Computed values

Q: What does M06-2X give for AgLi2PS4 [I-42m] (+2.25% shear strain between [100] and [001])?
A: The calculated direct gap Eg,dir is 6.242 eV.

Q: What does DFT (r2SCAN) give for CuCNTe [R3m]?
A: The calculated direct gap Eg,dir is 1.779 eV.

Task: estimate the v2-sregTM result for AsOF [P-1] (pressure: 8 GPa).
Answer: calculated direct gap Eg,dir 4.099 eV

Q: What does MS-B86bl give for AlNaAsH [P63mc] ([11-20] axis strained by +2%, remaining dimensions unchanged)?
A: The calculated direct gap Eg,dir is 2.667 eV.

Q: What does HSEsol give for Sr4As2HBr [R-3m]?
A: The calculated direct gap Eg,dir is 2.208 eV.

Q: What does HSEsol give for alpha-MgCl2 [R-3m]?
A: The calculated direct gap Eg,dir is 6.864 eV.
As measured, it has a band gap of 9.2 eV.

Q: What does N12-SX give for Ge4SF6 [R3] (pressure: 4.5 GPa)?
A: The calculated direct gap Eg,dir is 4.019 eV.

Q: What does B1WC give for GaIn5Se3S3 [P3m1] (+0.75% (0001) biaxial strain)?
A: The calculated direct gap Eg,dir is 1.238 eV.

Q: What does hybrid DFT (HSE06) give for CrW2Se4Te2 [P3m1] (remark: not the ground state; doubtful)?
A: The calculated direct gap Eg,dir is 1.195 eV.

Q: What does B1WC give for CuYOTe [P4/nmm]?
A: The calculated direct gap Eg,dir is 2.699 eV.

Q: What does r²SCAN+D4 give for Ag2SrSe2 [P-3m1]?
A: The calculated direct gap Eg,dir is 1.018 eV.

Q: What does hybrid DFT (HSE06) give for Si (silicon) [C2/m]?
A: The calculated direct gap Eg,dir is 1.082 eV.
When Si (diamond, Fd-3m) is measured, the smallest direct gap is 3.4 eV (approximate).